{"formula": "Zr3Ti2N5", "sg": "I4/mmm, tetragonal", "case": "neutral zirconium-on-titanium antisite defect (Zr_Ti), 50-atom cell", "xc": "r²SCAN", "density of states N(E) averaged over approximately EF ± 0.4 eV [states/eV per atom]": 0.390}
{"formula": "ZrNiBi", "sg": "Cmcm, orthorhombic", "xc": "rVV10", "mean atomic volume [Å³ per atom]": 22.8}
{"formula": "Nb2MoO8", "sg": "P1, triclinic", "case": "tin dopant on a niobium site (Sn_Nb) (site 2 of 2), 1 in 6", "xc": "GGA-PBEsol", "a [Å]": 3.870, "b lattice parameter [Å]": 3.896, "lattice constant c [Å]": 10.39, "average distance from the dopant site to its 6 nearest neighbors [Å]": 2.051, "change in cell volume per atom [%]": 0.350}
{"formula": "Sr3Ta2TiO9", "sg": "P-3m1, trigonal", "case": "neutral strontium-site vacancy (V_Sr) (site 1 of 2), 45-atom cell", "xc": "PBEsol+DMFT", "maximum dynamically screened moment of a d shell in the paramagnetic state [μ_B]": 0.315, "largest instantaneous d-shell moment m_inst [μ_B]": 1.330}
{"formula": "Cs2PoCl2Br4", "sg": "I4/mmm", "case": "(101) surface, 6.3 Å film", "xc": "r2SCAN+SOC", "ionization energy [eV]": 6.58}
{"formula": "(001)-oriented Sc3MnC3 surface", "sg": "Cmcm, orthorhombic", "case": "9.3 Å film", "xc": "r²SCAN", "E_surf [J/m2]": 1.48}
{"formula": "YPtAg2", "sg": "I4/mmm", "case": "(100) surface, 6.0 Å film", "xc": "HSE", "theoretical electronic band gap [eV]": 0.00}
{"formula": "weberite Na2NiGaF7", "case": "cadmium dopant on a sodium site (Cd_Na) (site 1 of 2), 1 in 8", "xc": "N12", "remark": "not the ground state; doubtful: it includes the strain energy of another functional's geometry", "substitutional energy [eV]": 3.77}
{"formula": "W7Ag", "sg": "Cmmm, orthorhombic", "xc": "PET-OMat-S (machine-learned potential)", "E_form [eV atom⁻¹]": 0.16}
{"formula": "Cr2ZnC", "sg": "P63/mmc, hexagonal", "xc": "r²SCAN", "a [Å]": 2.834, "lattice constant c [Å]": 12.73}
{"formula": "Fe3Ni5", "sg": "Cmmm, orthorhombic", "xc": "WC", "density of states N(E) averaged over approximately EF ± 0.4 eV [states/eV per atom]": 0.839, "spin polarization near the Fermi level [%]": -51.79, "maximum local spin moment [μ_B]": 2.740}
{"formula": "W3Mo5", "sg": "Im-3m", "case": "neutral C interstitial, 32-atom cell, W-rich", "xc": "r²SCAN", "formation energy [eV]": 1.78}